Calculated properties

Formula, Space group, Case, Theory, Remark, Result
Mo2SbS2, "P2_1/m, No. 11", "(001) biaxial strain, ε∥ = -3%, ε⊥ = 0", PBEsol, -, mean nearest-neighbour distance 2.417 angstrom; shortest S–neighbor distance in the first coordination shell 2.324 angstrom; maximum distance from S to its first-shell neighbors 2.508 angstrom
Sr2ZrRuO6, "C2/m, No. 12", "[001] axis strained by -2.4%, remaining dimensions unchanged", PBE, -, mean nearest-neighbour distance 2.101 angstrom; shortest O–neighbor distance in the first coordination shell 1.977 angstrom; maximum distance from O to its first-shell neighbors 2.087 angstrom
GaBO2Se, "Cc, No. 9", in the unit cell of GaBO2Te, PBEsol, -, mean nearest-neighbour distance 1.726 angstrom; average of the 2 shortest interatomic distances from the Se site 2.423 angstrom
Mg2ZnO3, P3m1, "-2.4% biaxial strain in the (0001) plane, other dimensions held", r2SCAN, -, mean nearest-neighbour distance 1.937 angstrom; shortest Zn–neighbor distance in the first coordination shell 1.950 angstrom; maximum distance from Zn to its first-shell neighbors 1.960 angstrom
Pb3ZrTi2O9, "Cmm2, No. 35", sheared by +2.25% between the [010] and [100] axes, PBE, -, mean nearest-neighbour distance 2.016 angstrom; shortest Pb–neighbor distance in the first coordination shell 2.479 angstrom; maximum distance from Pb to its first-shell neighbors 2.905 angstrom
Zr2S3Se, "R3m, No. 160", in the unit cell of Mo2S3Se, PBE+D3(BJ), -, mean nearest-neighbour distance 2.513 angstrom; average of the 6 shortest interatomic distances from the Zr site 2.532 angstrom
Zn5Se2Te3, R3m, "-3.6% biaxial strain in the (0001) plane, other dimensions held", PBEsol, -, mean nearest-neighbour distance 2.472 angstrom; shortest Te–neighbor distance in the first coordination shell 2.533 angstrom; maximum distance from Te to its first-shell neighbors 2.581 angstrom
Pd2CoNiO4, "P2/m, No. 10", "[001] axis strained by -4.5%, remaining dimensions unchanged", PBEsol, -, mean nearest-neighbour distance 1.874 angstrom; shortest Pd–neighbor distance in the first coordination shell 1.912 angstrom; maximum distance from Pd to its first-shell neighbors 1.913 angstrom
LaCo2As2, "I4/mmm, No. 139", in the unit cell of LaPd2As2, PBE, -, mean nearest-neighbour distance 2.629 angstrom; average of the 4 shortest interatomic distances from the Co site 2.433 angstrom
paraguanajuatite (Bi2Se3), -, "(0001) biaxial strain, ε∥ = +3%, ε⊥ = 0", PBE+D3(BJ), -, mean nearest-neighbour distance 2.939 angstrom; shortest Bi–neighbor distance in the first coordination shell 2.897 angstrom; maximum distance from Bi to its first-shell neighbors 3.109 angstrom
chalcopyrite CuGaTe2, -, "[001] axis strained by +1.5%, remaining dimensions unchanged", PBE, -, mean nearest-neighbour distance 2.628 angstrom; shortest Cu–neighbor distance in the first coordination shell 2.605 angstrom; maximum distance from Cu to its first-shell neighbors 2.605 angstrom
CdFePBr, -, sheet, PBEsol, not the ground state, mean nearest-neighbour distance 2.449 angstrom; vertical distance between the top and bottom atoms 3.349 angstrom; unit cell dimension a 3.514 angstrom; b 4.410 angstrom; average of the 8 shortest interatomic distances from the Cd site 2.736 angstrom